Compound; Symmetry; Case; Method; Result
AlN; P63mc; ordered alloy with C on 1 of 8 N sites, wurtzite structure, neutral Al8N7C cell of symmetry Cm; RPBE; "lattice constant a_avg expressed for the parent unit cell 3.158 angstrom; average c-axis length normalized to the host unit cell 5.127 angstrom"
Si; Fd-3m; ordered alloy with beryllium at a site fraction x = 1/16 on the silicon sublattice, F-43m Si15Be simulation cell, zero net charge; RPBE; lattice constant a_avg expressed for the parent unit cell 5.459 angstrom